First-principles data

Crystal & Space group & Case & Method & Remark & Surface energy σ [J/m²] \\
\hline
Sc3NiCu2 & Cmmm, orthorhombic & (010) surface, 6.7 Å film & r2SCAN+rVV10 & - & 1.61 \\
Fe6Co5Ni & P-3m1 & (10-10) surface, 6.9 Å film & PBEsol & - & 2.80 \\
VW2Cr3 & P4/mmm & (101) surface, 11.2 Å film & OFR2 & doubtful: it includes the strain energy of another functional's geometry & 3.81 \\
PtNi2Cu3 & R-3m, rhombohedral & (0001) surface, 6.3 Å film & PBEsol & - & 1.68 \\